DFT results

Formula, Space group, Case, Functional, Result
dicobalt nitride, "Pnnm, orthorhombic", applied [001]–[100] shear of +5.4%, r2SCAN meta-GGA, density of states within about 0.2 eV of the Fermi level 0.798 states/eV per atom; energy relative to the unstrained cell 9.583 meV/atom; shear stress 6.304 GPa
CrSn4, Im-3m, -, HISS, density of states within about 0.2 eV of the Fermi level 0.368 states/eV per atom; spin polarisation near the Fermi level 36.14 %; largest spin moment on one atom 3.741 μB